Simulation summary

DFT-r2SCAN predicts that Ti2Ni9Cu (P4/mmm) has a L* (CIELAB colour) of 84, a CIELAB a* (+ red, − green) of 2, a b* value of -2 and a CIELAB chroma C* of 3.

DFT-r2SCAN gives LaSc3Au2 (Pmc2_1) a L* (CIELAB colour) of 77, a CIELAB a* (+ red, − green) of 0.00, a b* value of 4 and a CIELAB chroma C* of 4.